crystal	space group	functional	result	measured
MgCoSi	P4/nmm, tetragonal	DFT-r2SCAN	resistivity at 300 K 12 μΩ cm	-
Na2TiGeO5	Ima2, orthorhombic	DFT-r2SCAN	static dielectric constant 16	-
Na2Hg	P6/mmm	DFT-r2SCAN	magnetic moment 0.0 μB/atom	-
gallium selenide	C2/m, monoclinic	r²SCAN+rVV10 with independent particles and HSE06's gap	electronic permittivity by independent particles 7.21; spread of the onset of absorption between polarisations 0.86 eV; limiting solar efficiency of a film 500 nm thick 14.7 %; absorption coefficient at 589 nm 0.00 per μm	GaSe (phase not stated): electronic permittivity 7 (single crystal, optical dielectric constant)
ThIn2	P6/mmm, hexagonal	DFT-r2SCAN	magnetic moment 0.0 μB/atom	-
yttrium bromide	Cmcm, orthorhombic	HSE06+D3	magnetic moment 0.0 μB/atom	-
Zr3Mo3BP2	P-62m, hexagonal	DFT-r2SCAN	volume 15 Å³/atom	-
Pt4Zn3Ge5	P-43m	DFT-PBEsol	resistivity at 300 K 29 μΩ cm	-